DFT results

At the r2SCAN+rVV10 and r2SCAN level, In<sub>2</sub>Se<sub>2</sub>Te<sub>2</sub>Zn in C2 shows a 44 component of the elastic stiffness tensor in Voigt notation of 24.9 GPa, a 55 component of the elastic stiffness tensor in Voigt notation of 10.3 GPa, a 66 component of the elastic stiffness tensor in Voigt notation of 23.4 GPa, a 15 component of the elastic stiffness tensor in Voigt notation of -0.1 GPa, a 25 component of the elastic stiffness tensor in Voigt notation of -0.1 GPa and a 35 component of the elastic stiffness tensor in Voigt notation of 0.9 GPa.
At the r2SCAN+rVV10 and r2SCAN level, ordered Sn<sub>0.75</sub>Ge<sub>0.25</sub>S in Pm shows a 46 component of the elastic stiffness tensor in Voigt notation of 1.8 GPa.
At the r2SCAN+U and HSE06 level, Co<sub>3</sub>CrSe<sub>4</sub> in P-43m shows a 44 component of the elastic stiffness tensor in Voigt notation of 16.3 GPa, a 55 component of the elastic stiffness tensor in Voigt notation of 18.1 GPa, a 66 component of the elastic stiffness tensor in Voigt notation of 19.5 GPa, a 15 component of the elastic stiffness tensor in Voigt notation of -0.6 GPa, a 25 component of the elastic stiffness tensor in Voigt notation of -3.4 GPa and a 35 component of the elastic stiffness tensor in Voigt notation of -1.5 GPa.
According to r2SCAN+rVV10 and r2SCAN, lithium formate monohydrate (CH<sub>3</sub>LiO<sub>3</sub>) has a 44 component of the elastic stiffness tensor in Voigt notation of 5.2 GPa, a 55 component of the elastic stiffness tensor in Voigt notation of 18.3 GPa and a 66 component of the elastic stiffness tensor in Voigt notation of 4.8 GPa.
According to r2SCAN+rVV10 and r2SCAN, Cu<sub>4</sub>HfTe<sub>4</sub> in I-42m has a 11 component of the elastic stiffness tensor in Voigt notation of 86.1 GPa, a 12 component of the elastic stiffness tensor in Voigt notation of 43.4 GPa, a 13 component of the elastic stiffness tensor in Voigt notation of 46.3 GPa, a 33 component of the elastic stiffness tensor in Voigt notation of 97.2 GPa, a 44 component of the elastic stiffness tensor in Voigt notation of 33.3 GPa and a 66 component of the elastic stiffness tensor in Voigt notation of 40.2 GPa.
According to DFT (r2SCAN), F<sub>7</sub>SnY in P2<sub>1</sub> has a 44 component of the elastic stiffness tensor in Voigt notation of 31.0 GPa, a 55 component of the elastic stiffness tensor in Voigt notation of 27.5 GPa, a 66 component of the elastic stiffness tensor in Voigt notation of 80.6 GPa, a 15 component of the elastic stiffness tensor in Voigt notation of 12.7 GPa, a 25 component of the elastic stiffness tensor in Voigt notation of 20.0 GPa and a 35 component of the elastic stiffness tensor in Voigt notation of -3.9 GPa.
According to r2SCAN+U and HSE06, MnO<sub>6</sub>Sn<sub>2</sub>Zn in R3 has a 15 component of the elastic stiffness tensor in Voigt notation of 7.3 GPa.
According to r2SCAN+rVV10 and r2SCAN, lizardite-1T (H<sub>4</sub>Mg<sub>3</sub>O<sub>9</sub>Si<sub>2</sub>) has a 11 component of the elastic stiffness tensor in Voigt notation of 240 GPa, a 12 component of the elastic stiffness tensor in Voigt notation of 86.8 GPa, a 13 component of the elastic stiffness tensor in Voigt notation of 17.8 GPa, a 33 component of the elastic stiffness tensor in Voigt notation of 91.6 GPa, a 44 component of the elastic stiffness tensor in Voigt notation of 10.5 GPa and a 15 component of the elastic stiffness tensor in Voigt notation of -2.0 GPa.
At the r2SCAN+rVV10 and r2SCAN level, defect chalcopyrite cadmium aluminum selenide in I-4 shows a 11 component of the elastic stiffness tensor in Voigt notation of 59.2 GPa, a 12 component of the elastic stiffness tensor in Voigt notation of 26.8 GPa, a 13 component of the elastic stiffness tensor in Voigt notation of 35.2 GPa, a 33 component of the elastic stiffness tensor in Voigt notation of 56.9 GPa, a 44 component of the elastic stiffness tensor in Voigt notation of 32.3 GPa and a 66 component of the elastic stiffness tensor in Voigt notation of 27.1 GPa.
According to r2SCAN+rVV10 and r2SCAN, AlBa<sub>2</sub>ScSe<sub>5</sub> in Cmc2<sub>1</sub> has a 11 component of the elastic stiffness tensor in Voigt notation of 93.9 GPa, a 12 component of the elastic stiffness tensor in Voigt notation of 25.5 GPa, a 13 component of the elastic stiffness tensor in Voigt notation of 31.9 GPa, a 22 component of the elastic stiffness tensor in Voigt notation of 56.4 GPa, a 23 component of the elastic stiffness tensor in Voigt notation of 33.9 GPa and a 33 component of the elastic stiffness tensor in Voigt notation of 60.3 GPa.
According to r2SCAN and HSE06, CuGaCr4S8 in F-43m has a 11 component of the elastic stiffness tensor in Voigt notation of 151 GPa, a 12 component of the elastic stiffness tensor in Voigt notation of 70.3 GPa and a 44 component of the elastic stiffness tensor in Voigt notation of 53.9 GPa.
At the r2SCAN+rVV10 and r2SCAN level, Cu<sub>2</sub>HgSSiTe<sub>3</sub> in Cm shows a 46 component of the elastic stiffness tensor in Voigt notation of -1.9 GPa.